First-principles data

We ran HSE06-D3(BJ)//r2SCAN+rVV10 on the reaction PH2* → PH* + H* (decomposition of an adsorbed fragment; the group's H moves to a surface Al atom that is two bonds from its site, and its P atom bonds to a surface As atom that is three or more bonds from its site) at two bonded surface atoms (Al-PH2 and As-H) on otherwise clean AlAs(110) surface (1.36 nm² cell) (remark: r2SCAN+rVV10 missed its lab check on barriers; a lower path may exist) and found that its activation energy is 1.64 eV and its barrier ΔE‡ to the back reaction is 0.93 eV.
When the aqueous-phase attack of H2O on the oxide of SiGe (modeled by the Ge(OH)3-OSiH3 cluster) with rupture of the Ge–O bond (6 further explicit waters, in pure water, associative path) is calculated with B3LYP-D4/C-PCM (remark: this method missed its lab check), the Gibbs free energy rise ΔG (25 °C, between the two barrier-defining points of ωB97M-V) is 38.1 kJ/mol.
We ran r2SCAN+rVV10//rev-vdW-DF2 on Rh(acac)(CO) on Rh(100) (acac: acetylacetonate) (remark: the same calculation in rev-vdW-DF2 missed its lab check) and found that its formation energy relative to Rh(s), CH4(g), H2O(g) and H2(g) is 5.30 eV.
When the O atom (of those within 4 Å) whose 1s level changes most at an O vacancy (charge 0) in amorphous In-Ga-O with In:Ga = 1:5 is calculated with r2SCAN with half a core hole (remark: such values missed their lab check; a learned potential made the glass; some sites include a lasting rearrangement of the glass), the center of gravity of the O K-edge absorption from 528 to 548 eV (mean of the 15 sites coordinated to 3 Ga, 1 eV broadening, energy scale calibrated to the measured ZnO peak) is 539.24 eV, the O K-edge XAS centroid (528–548 eV, 1 eV broadening, calibrated to the measured ZnO peak), averaged over the 11 sites bonded to 1 In and 2 Ga is 538.98 eV, the E_onset(defect) − E_onset(defect-free) for the O K edge of the same atom, averaged over 32 sites is -0.48 eV, the shift of the O K-edge absorption threshold with respect to the same atom in the absence of the defect, minimum across 32 sites is -1.58 eV, the defect-induced shift of the O K-edge XAS onset for the same atom (highest of 32 sites) is 0.39 eV and the 1σ scatter of the energy shift of the O K-edge XAS onset over 32 sites is 0.45 eV.
When an O atom (in C13H17HfO; bonded to C and Hf, and to Mo of the surface) of reacted Hf(MeCp)2Me(OMe) (split into C13H17HfO (on Mo and O) and CH3 (on Mo)) on half-monolayer (2×1) phase of O in triply coordinated sites on Mo(110) (coverage 0.55 per nm²) is calculated with PBEsol ΔSCF on r2SCAN+rVV10 geometries (remark: its lab check passed, but had no case like this; other products may be lower), the BE(O 1s) relative to the Fermi edge with single-line experimental calibration is 531.64 eV.
When SiCl2SiCl3* dissociation to SiCl3* + SiCl2* on Mo5Si3(110)-Si is calculated with optB88-vdW//rev-vdW-DF2 (remark: not checked against measurements), the energy change of the surface reaction, each species adsorbed on its own is -0.58 eV.
We ran r2SCAN with semicore states on a Ga atom (bonded to 4 O at 1.80 to 1.88 Å) in non-crystalline In–Ga–Zn oxide with [In]:[Ga]:[Zn] = 4:1:1 (defect-free, quenched sample 5) (remark: such values missed their lab check; a learned potential made the glass) and found that its ⁷¹Ga quadrupole coupling constant (C_Q) is -19.1 MHz.
When substitutional Ti on the Al site at a pure-edge threading dislocation (b = a) in aluminum nitride [P6_3mc, #186] (Burgers vector 1/3⟨11-20⟩, line along [0001], glide plane (1-100), core structure: 4 ring, one defect per 10.0 Å of line) is calculated with r2SCAN, the dNN(Ti), bulk, q = +1 is 1.91 angstrom and the q_Löwdin(Ti), bulk, defect charge +1 is 1.33 e.
When C_{O}-W_{Hf} in HZO [Pc, #7] (polar orthorhombic phase, Hf and Zr in alternate (001) planes, charge -1, spin 1/2, on the O site with 1 Hf and 2 Zr at a mean 2.11 Å, about C1 symmetry, nucleus: Zr with 6 O at 2.10 to 2.28 Å and 1 C at 2.15 Å, 3.53 Å from the atom with the most spin) is calculated with HSE06 (remark: hardly checked against measurements for such a metal; the isotropic part lacks core polarization), the ⁹¹Zr anisotropic hyperfine coupling constant b (A∥ = a + 2b) is 0.97 MHz.
We ran PBEsol on r2SCAN geometries on Na interstitial in a-Ru80P20 (relaxed from the largest voids, mean over sites) (remark: the same calculation in r2SCAN missed its lab check; a learned potential made the glass; other atoms move most in some hops; single hops understate the barrier to diffusion) and found that its lowest barrier for a single hop is 2.07 eV.
We ran r2SCAN+rVV10 on an adsorbed Ti monomer on Ir(111) stretched biaxially by 1.5% (remark: this method missed its lab check on metal adatoms; the program warned about an electronic state) and found that its adatom adsorption energy, E_ads = E(slab+atom) − E(slab) − E(atom) is -6.594 eV.
We ran rev-vdW-DF2 on the band of the Al-O stretch of OH bonded to two Al and Hf (one mode per cell) at the reacting site before the step O-H* + O-Hf(OH)3* → (O)2Hf(OH)2* + H2O (earlier: HfCl4 binds at O-H and loses Cl as HCl, then H2O replaces the grafted group's Cl with OH, releasing HCl (three times)) on hydroxylated α-Al2O3(0001) surface with 15.3 bridging OH groups per nm² (1.4 nm² cell) (remark: not checked against measurements; less sure, as it couples to atoms that were held) and found that its IR intensity per cell with the field normal to the surface is 1.5 km/mol.